DFT results

With DFT-PBEsol, we obtain for Al1 Cd4 Ga1 Pd2 (P-6m2, #187) (-1.2% equibiaxial strain in (0001)) a DOS within ~0.2 eV of E_F of 0.209 states/eV per atom and an average in-plane normal stress (+ tensile, − compressive) of -2.419 GPa.
With AM05, we obtain for Sc4Ag2CuAl (R-3m) a DOS within ~0.2 eV of E_F of 0.892 states/eV per atom.
Calculations on Sn1 Ti3 (P6₃/mmc, #194) (lattice parameters set to Hf₃Sn values) with DFT (r2SCAN) yield a DOS within ~0.2 eV of E_F of 1.312 states/eV per atom.
With DFT (LDA), we obtain for As2 Mg4 P2 Pb1 (P4/mmm, #123) (remark: doubtful: the average over energy may be far from the value at the Fermi level itself, and can even change the other way) a DOS within ~0.2 eV of E_F of 0.613 states/eV per atom.
With TM, we obtain for Nb3 Pd1 (Pm-3n, #223) a DOS within ~0.2 eV of E_F of 1.184 states/eV per atom.
Calculations on ZrCuSi (P63/mmc) with hybrid DFT (HSE06) yield a DOS within ~0.2 eV of E_F of 0.300 states/eV per atom.
Calculations on Pd4InGa5 (Cm) (+4.5% shear strain between [010] and [100]) with vdW-DF yield a DOS within ~0.2 eV of E_F of 0.286 states/eV per atom.
Calculations on Hf1 N4 Ta4 (I4/m, #87) with DFT (r2SCAN) yield a DOS within ~0.2 eV of E_F of 0.400 states/eV per atom.
With DFT-PBEsol, we obtain for a two-dimensional (2D) nanosheet of S1 Se3 Sn1 Ti1 a DOS within ~0.2 eV of E_F of 0.207 states/eV per atom.
Calculations on NbPt6Sn (P4/mmm) with hybrid DFT (HSE06) yield a DOS within ~0.2 eV of E_F of 0.454 states/eV per atom, a Hill shear modulus of 80.29 GPa, a VRH Young's modulus of 216.7 GPa, a c11 of 349.3 GPa, a c12 of 191.4 GPa and a c13 of 187.8 GPa.
With r²SCAN+SOC, we obtain for VAg3 (Pm-3m) a DOS within ~0.2 eV of E_F of 0.516 states/eV per atom, a highest spin moment of any atom of 2.795 μ_B and a maximum on-site orbital magnetic moment (absolute value) of 0.027 μ_B.
With r²SCAN+rVV10, we obtain for Ge2 Mg2 Se3 Te3 (Cm, #8) (-2% equibiaxial strain in (001)) a DOS within ~0.2 eV of E_F of 0.118 states/eV per atom, an elastic strain energy of 4.160 meV atom⁻¹ and an average in-plane normal stress (+ tensile, − compressive) of -1.290 GPa.
With rev-vdW-DF2, we obtain for Co2 Se1 (Cmcm, #63) a DOS within ~0.2 eV of E_F of 0.876 states/eV per atom, a DOS spin polarization near E_F of 17.38 %, a highest spin moment of any atom of 1.162 μ_B, a magnetocrystalline anisotropy energy E_MCA (positive favors an easy axis) of 0.179 meV atom⁻¹, a MAE density (easy axis if positive) of 1.886 MJ/m³ and an orbital moment of the most magnetic element of 0.045 μ_B.
With revTPSS, we obtain for C1 Mg1 Ti2 (R-3m, #166) (sheared by +5.4% between the [11-20] and [0001] axes) a DOS within ~0.2 eV of E_F of 0.468 states/eV per atom and an avg. Fermi velocity v_F of 2.964 10⁵ m/s.
Calculations on Co1 Cu4 Nb1 (F-43m, #216) with PBEsol+SOC yield a DOS within ~0.2 eV of E_F of 0.417 states/eV per atom.
Calculations on Ru1 V2 (I4/mmm, #139) with DFT-PBEsol yield a DOS within ~0.2 eV of E_F of 0.741 states/eV per atom, an avg. Fermi velocity v_F of 4.232 10⁵ m/s, a Hill shear modulus of 114.7 GPa, a VRH Young's modulus of 299.5 GPa, a c11 of 436.4 GPa and a c12 of 180.8 GPa.
With DFT (r2SCAN), we obtain for Ag2 Mg2 Sr1 (I4/mmm, #139) a DOS within ~0.2 eV of E_F of 0.510 states/eV per atom.
Calculations on Mn3AlB4 (Pmmm) (-2% biaxial strain in the (001) plane) with r²SCAN+rVV10 yield a DOS within ~0.2 eV of E_F of 0.556 states/eV per atom, a DOS spin polarization near E_F of -40.67 % and a highest spin moment of any atom of 2.283 μ_B.
With hybrid DFT (HSE06), we obtain for Co5 Fe1 (Cmmm, #65) a DOS within ~0.2 eV of E_F of 0.320 states/eV per atom, a DOS spin polarization near E_F of -30.46 % and a highest spin moment of any atom of 3.338 μ_B.
Calculations on Nb1 Ru2 Zn1 (Fm-3m, #225) (lattice parameters set to WRu₂Zn values) with SCAN yield a DOS within ~0.2 eV of E_F of 0.782 states/eV per atom and an avg. Fermi velocity v_F of 3.850 10⁵ m/s.
With BLYP, we obtain for Sb2 Sn1 Sr2 (Immm, #71) a DOS within ~0.2 eV of E_F of 0.358 states/eV per atom.
Calculations on In1 Nb1 Ru1 Sc1 (P4mm, #99) (-0.8% [100] uniaxial strain) with DFT-PBEsol yield a DOS within ~0.2 eV of E_F of 0.787 states/eV per atom, an avg. Fermi velocity v_F of 2.378 10⁵ m/s, an elastic strain energy of 0.812 meV atom⁻¹ and an applied uniaxial stress (σ > 0 for tension) of -1.682 GPa.
Calculations on Pd3Sn (Fm-3m) with hybrid DFT (HSE06) yield a DOS within ~0.2 eV of E_F of 0.316 states/eV per atom and an avg. Fermi velocity v_F of 11.10 10⁵ m/s.
Calculations on Nb2MoSiGe5 (C2) with hybrid DFT (HSE06) yield a DOS within ~0.2 eV of E_F of 0.239 states/eV per atom.
With DFT (r2SCAN), we obtain for Ag2 Cu1 In2 Pt1 (P3m1, #156) a DOS within ~0.2 eV of E_F of 0.242 states/eV per atom.
Calculations on Al1 La2 Pd4 Pt2 (C2/m, #12) (+2.4% [001] uniaxial strain) with r²SCAN-L yield a DOS within ~0.2 eV of E_F of 0.385 states/eV per atom.
With DFT-PBEsol, we obtain for B2 Se1 Sn4 Te1 (P-6m2, #187) a DOS within ~0.2 eV of E_F of 0.327 states/eV per atom.
With hybrid DFT (HSE06), we obtain for Ag1 Cl3 K1 (R-3c, #167) (remark: doubtful: the run may have ended in a false, metastable or unconverged electronic or spin state) a DOS within ~0.2 eV of E_F of 0.222 states/eV per atom.
Calculations on B4 Ga1 Hf1 (Immm, #71) (lattice parameters set to AlGaB₄ values) with MS2 yield a DOS within ~0.2 eV of E_F of 0.173 states/eV per atom.
With DFT-PBEsol, we obtain for Pt7 Rh1 (Fm-3m, #225) (lattice parameters set to RhLi₇ values) a DOS within ~0.2 eV of E_F of 1.934 states/eV per atom.
With DFT (r2SCAN), we obtain for FeCoPdNi (P2/m) a DOS within ~0.2 eV of E_F of 0.686 states/eV per atom, an avg. Fermi velocity v_F of 3.934 10⁵ m/s, a DOS spin polarization near E_F of -59.33 % and a highest spin moment of any atom of 3.081 μ_B.
With PBEsol+SOC, we obtain for rambergite (MnS) (at a pressure of 1 GPa) (remark: not the ground state) a DOS within ~0.2 eV of E_F of 0.544 states/eV per atom, a highest spin moment of any atom of 4.234 μ_B and a maximum on-site orbital magnetic moment (absolute value) of 0.005 μ_B. Experiment gives MnS (wurtzite, P63mc) at ambient pressure an ordered moment of 5 μB (for Mn).